clean Si(111)-2×2 with adatoms, band of the Si-Si stretch of SiH3 bonded to Si (mixed with the motion of the slab's own bonds; one mode per cell) at the reacting site after the step SiH4(g) → SiH3* + H* (at an adatom and the nearest rest atom (bare Si and bare Si)), 1.5 nm² cell / rev-vdW-DF2 (remark: not checked against measurements; the product may have lower forms) / IIR per cell (E ⊥ surface) 0.1 km/mol